Computed values

r2SCAN meta-GGA run on Ba₈Ag₂Al (#8) finished: resistivity × MFP, worst axis = 90.4 ×10⁻¹⁶ Ω m², degree of transport spin polarisation = 18 %
r2SCAN meta-GGA run on Mg5Ga4Ge (P4/mmm) finished: resistivity × MFP, worst axis = 10.9 ×10⁻¹⁶ Ω m²
r2SCAN meta-GGA run on SrIrZnSn (#160) finished: resistivity × MFP, worst axis = 98.2 ×10⁻¹⁶ Ω m²
r2SCAN meta-GGA run on ScHfPd₄Ga₂ (#187) finished: resistivity × MFP, worst axis = 21.8 ×10⁻¹⁶ Ω m²
r2SCAN meta-GGA run on Mg₂MnRhAs₂ (#72) finished: resistivity × MFP, worst axis = 37.9 ×10⁻¹⁶ Ω m²
r2SCAN meta-GGA run on Y₅Ir₄Cu (#123) finished: resistivity × MFP, worst axis = 25.2 ×10⁻¹⁶ Ω m²
r2SCAN meta-GGA run on V₄MoCr₃ (#47) finished: resistivity × MFP, worst axis = 11.6 ×10⁻¹⁶ Ω m², degree of transport spin polarisation = -7 %
r2SCAN meta-GGA run on HfZr₂Co₄As₄ (#6) finished: resistivity × MFP, worst axis = 203 ×10⁻¹⁶ Ω m²
r2SCAN meta-GGA run on V2Mo (I4/mmm) finished: resistivity × MFP, worst axis = 6.55 ×10⁻¹⁶ Ω m²
r2SCAN meta-GGA run on ScRhAl (#74) finished: resistivity × MFP, worst axis = 18.5 ×10⁻¹⁶ Ω m²
r2SCAN meta-GGA run on Sc3PtGa2AlGe2 (Amm2) finished: resistivity × MFP, worst axis = 23.9 ×10⁻¹⁶ Ω m²
r2SCAN+rVV10 run on TaTe3 (Cmcm) finished: resistivity × MFP, worst axis = 110 ×10⁻¹⁶ Ω m²